Calculated properties

| crystal | symmetry | functional | lowest Γ-point phonon frequency excluding acoustic modes (imaginary reported as negative) [1/cm] |
|---|---|---|---|
| LiCdTeI | R3m, rhombohedral | LDA | 21.80 |